DFT results

A carbon–vacancy defect pair (CB–VN) in h-BN (at the measured lattice, charge +1, spin 1/2, about C2v symmetry, nucleus: B with 3 N at 1.42 to 1.44 Å, 4.59 Å from the atom with the most spin) was studied in HSE06 (remark: in a test radical the isotropic part was over 25% off the all-electron value), where its isotropic ¹¹B hyperfine coupling constant equals 7.82 MHz and its b(¹¹B) (A∥ = a + 2b) equals 0.96 MHz.